- trigonal BeZn5Te6 (P3m1): PBEsol ΔE_f -0.37 eV per atom
- orthorhombic CdHg2ZnS4 (Amm2): HSE06 ΔE_f -0.51 eV per atom
- tetragonal Ca3ZnAg2 (P4/mmm): HSE06 ΔE_f -0.23 eV per atom
- rhombohedral Ir2TiAl4 (R-3m): HSE06 ΔE_f -0.95 eV per atom
- monoclinic In2Al2N3Sb (Cm): PBEsol ΔE_f -0.28 eV per atom
- monoclinic BaSr4N2S2 (C2/m): r²SCAN+SOC ΔE_f -1.40 eV per atom
- tetragonal Li2BaS2 (I4/mmm): HSE06 ΔE_f -1.76 eV per atom
- chalcopyrite CuGaS2 (I-42d): HSE06 ΔE_f -0.72 eV per atom
- FeCoNi2 (P4/mmm): LDA ΔE_f -0.04 eV per atom
- rhombohedral TiTa3Zr2N6 (R32): PBEsol ΔE_f -1.57 eV per atom
- monoclinic Mg4TaVAs6 (Cm): LDA (remark: doubtful: it includes the strain energy of another functional's geometry) ΔE_f -0.18 eV per atom
- ZrTiAs2 (P-3m1): HSE06 ΔE_f -0.96 eV per atom
- Ti2CoPtNi2Zn2 (C222): HSE06 ΔE_f -0.45 eV per atom
- triclinic VZr2Se3S3 (P1): LDA (remark: doubtful: it includes the strain energy of another functional's geometry) ΔE_f -1.21 eV per atom
- Zr2Sn (P63/mmc): HSE06 ΔE_f -0.56 eV per atom
- orthorhombic Ru3PtAl4 (Pmmm): N12 ΔE_f -0.80 eV per atom
- GaPS2Se2 (C2): N12 (remark: doubtful: it includes the strain energy of another functional's geometry) ΔE_f -0.34 eV per atom
- monoclinic Ba2CaAl2As4 (C2/m): AM05 (remark: doubtful: it includes the strain energy of another functional's geometry) ΔE_f -0.93 eV per atom
- AgGeSb (P213): PET-OMAD-S (machine-learned potential) ΔE_f 0.20 eV per atom
- rhombohedral Cs3Ag3Sb2 (R-3m): PET-OMAD-S (machine-learned potential) ΔE_f -0.31 eV per atom
- rhombohedral MoCl3 (R-3c): HSE06 (remark: not the ground state) ΔE_f -1.03 eV per atom [experiment: MoCl3 (phase not stated): formation enthalpy = -92.5 kcal/mol, or -1 eV/atom (298 K)]
- Si5C2Ge3 (R3m): HSE06 ΔE_f 0.38 eV per atom
- Hf4ZnP (I422): HSE06 (remark: doubtful: it includes the strain energy of another functional's geometry) ΔE_f -0.65 eV per atom
- orthorhombic Sr2GeO4 (Fddd): r²SCAN ΔE_f -2.73 eV per atom
- orthorhombic TaCuGaAl (Pmmm): HSE06 ΔE_f -0.28 eV per atom
- orthorhombic Ti3GaC (Cmcm): r²SCAN+SOC (remark: doubtful: it includes the strain energy of another functional's geometry) ΔE_f -0.79 eV per atom
- Be2Hg2Zn3Te7 (R3m): HSE06 ΔE_f -0.43 eV per atom
- trigonal Pb3Sn3S2Se4 (P-3m1): MS-B86bl (remark: doubtful: it includes the strain energy of another functional's geometry) ΔE_f -0.39 eV per atom
- tetragonal WNi2Ag (P4/mmm): r²SCAN ΔE_f 0.15 eV per atom
- rhombohedral Mg3Hf2 (R-3m): PBEsol ΔE_f 0.04 eV per atom
- monoclinic Rb2ThAu2Se4 (C2/m): r²SCAN ΔE_f -1.22 eV per atom
- RuPt5Al6 (C2/m): SG4 ΔE_f -0.92 eV per atom